formula, functional, computed band gap [eV], measured
monoclinic ZnAs2, r2SCAN0, 1.68, band gap 0.92 eV